DFT results

Compound & Theory & Remark & Result \\
\hline
P-4m2 AlInAs2(100) [zincblende (110)] on P63/mmc InSe(0001) & r2SCAN+rVV10 with HSE06 band edges & - & valence offset (film less substrate) 0.470 eV; conduction offset (film less substrate) 0.746 eV \\
a-Al₂O₃ with a ReTi overlayer & DFT (r2SCAN) & a learned potential made the glass; this method failed a lab check: effective work function on HfO₂ & effective work function 3.90 eV \\